DFT results

cubic palladium (Fm-3m), He–vacancy complex by PBEsol on rescaled r2SCAN geometries (remark: not checked against measurements; run without spin, though r2SCAN would give the crystal moments) → log10 of the vacancy concentration per host atom required to trap 50% of the He at 100 °C -36.8, log10 of the vacancy concentration per host atom required to trap 50% of the He at 400 °C -19.9, log10 of the vacancy concentration per host atom required to trap 50% of the He at 800 °C -12.1